At the HSE06 level, Ba1 S4 W1 (I41/amd) shows a lowest optical phonon at the zone centre (negative if imaginary) of -27.78 cm⁻¹. At the vdW-DF-cx level, CaAg2In (P4/mmm) shows a lowest optical phonon at the zone centre (negative if imaginary) of 49.71 cm⁻¹. At the r²SCAN level, In2SbSe (P4/mmm) (on the lattice of In2SbTe) shows a lowest optical phonon at the zone centre (negative if imaginary) of -52.85 cm⁻¹. According to r²SCAN, Ga1 K1 S4 Sn1 (I-4) ((001) in-plane biaxial strain of +1.5%) has a lowest optical phonon at the zone centre (negative if imaginary) of 74.17 cm⁻¹, a mean electronic relative permittivity of 4.402, a long-wavelength refractive index (mean over directions) of 2.098 and a birefringence (extraordinary less ordinary index) of -0.068.